Simulation summary

PtAlIn (P4/nmm), +2.25% uniaxial strain along [100], other dimensions held by r²SCAN -> average nearest-neighbor distance 2.639 Å, smallest first-neighbour distance of aluminum 2.551 Å, longest center-to-vertex distance in the Al coordination polyhedron 2.577 Å
C12H4N2Se2 (P-1, No. 2) by SG4 (remark: doubtful) -> m_h* (harmonic average over directions) 3.129 m0
Ga2Sn4BiAs (Aem2) by HSE06 -> average volume per atom 31.5 Å3/atom
NpSbTe (P4/nmm, No. 129) by LDA -> N(E) within ~0.2 eV of E_F 2.829 states/eV per atom, DOS spin polarization near E_F 92.19 %, largest local spin magnetic moment μ_spin 3.551 μB
KPb3 (R-3m, No. 166) by WC (remark: doubtful) -> N(E) within ~0.4 eV of E_F 0.507 states/eV per atom
Be3Zn3S4Te2 (P3m1, No. 156) by BEEF-vdW -> m_h* (harmonic average over directions) 0.380 m0
Ba2NiPtRu2Ge4 (P-4m2, No. 115), biaxially strained by +2.25% in the (001) plane by PET-MAD-S 1.6 (machine-learned potential) -> average volume per atom 21.7 Å3/atom
Mo2Ir (Cmcm) by GGA-PBEsol -> average volume per atom 14.9 Å3/atom
ZnGa2SnO6 (R3, No. 146), under uniaxial strain of +3% in the [11-20] direction by LDA (remark: doubtful) -> m_h* (harmonic average over directions) 1.985 m0
FeAu2In (Pmmm, No. 47), under uniaxial strain of +3% in the [100] direction by GGA-PBEsol -> average strain perpendicular to the loading direction -1.107 %
Ti2Pb3 (Fdd2, No. 43) by AM05 -> N(E) within ~0.2 eV of E_F 0.890 states/eV per atom
Mg2CdZnS4 (Cm, No. 8), P = 1.5 GPa by r²SCAN -> longest center-to-vertex distance in the Mg coordination polyhedron 2.435 Å, ΔV/V_0 -2.186 %
CuTeAsSe (R3m) by r²SCAN -> m_h* (harmonic average over directions) 0.386 m0
Sr2AgO2Cl (R-3m, No. 166) by SevenNet-l3i5+D3(BJ) (machine-learned potential) -> average volume per atom 22.1 Å3/atom
PdHgIn4 (Imma, No. 74) by r²SCAN -> calculated band gap E_g 0.00 eV
Al5PtNi2 (I4/mmm, No. 139) by HSEsol -> average volume per atom 13.0 Å3/atom
sodium oxide (P4_2/mnm, No. 136) by LDA (remark: doubtful) -> m_h* (harmonic average over directions) 1.193 m0
K4PtP2 (R-3m, No. 166) by r2SCAN-L (remark: doubtful: it includes the strain energy of another functional's geometry) -> formation energy -0.47 eV/atom
Zr8V (I4/mmm, No. 139) by MACE-MPA-0 (machine-learned potential) -> lowest q = 0 optical phonon frequency ν_opt (minus sign if imaginary) -48.71 1/cm
PtPd3Ge2Si2 (P4mm, No. 99) by PET-OMat-S (machine-learned potential) -> average volume per atom 15.4 Å3/atom
arsenic monoselenide (P2_1/c, No. 14), P = 2 GPa by r2SCAN+D3(BJ) -> m_h* (harmonic average over directions) 0.670 m0
scheelite-type zirconium silicate, biaxially strained by -0.75% in the (110) plane by CAM-B3LYP -> calculated band gap E_g 9.41 eV [experiment: unstrained ZrSiO4 (body-centred tetragonal, I41/amd): band gap 6.5 eV (approximate experimental value)]
hafnium ditelluride (P6_3mc, No. 186) by r2SCAN+D3(BJ) -> average volume per atom 31.2 Å3/atom
ordered Mo1.5W1.5Si (R32, No. 155), biaxially strained by +1% in the (0001) plane by HSEsol+SOC -> average volume per atom 14.5 Å3/atom